Crystal	Symmetry	Case	Method	Formation energy E_f [eV]
Ti4Rh5Cu	#123	v(Cu) (q = 0), 40-atom cell, from the pure elements	PET-OMAD-S (machine-learned potential)	0.94